First-principles data

| Formula | Symmetry | Case | Theory | Remark | σ_n (direct multiphonon, 300 K, q = +1) [cm²] | σ_n (direct multiphonon, 150 K, q = +1) [cm²] | σ_n (direct multiphonon, 450 K, q = +1) [cm²] | Nonradiative electron capture coefficient at room temperature, direct multiphonon emission, for a center initially in charge state +1 [cm³/s] | Activation energy of the electron capture cross-section near 300 K, charge state +1 [eV] |
|---|---|---|---|---|---|---|---|---|---|
| monoclinic hafnium oxide | P2₁/c | Coᵢ, net spin 2 μB at charge +1 and 1 μB at charge 0, in a metastable form at charge +1 | HSE06 + one-dimensional multiphonon theory | near or past the s-wave limit, so it only shows fast capture; such values missed their lab check badly, and real capture can be far faster | 1.2e-13 | 2.9e-13 | 7e-14 | 1.1e-06 | -0.03 |